DFT results

ordered Hf1.5Zr0.5Si (space group Fmm2) / SCAN (remark: doubtful: it includes the strain energy of another functional's geometry) / Hf2Si–Zr2Si mixing energy (I4/mcm endmembers as reference) 3.274 meV per atom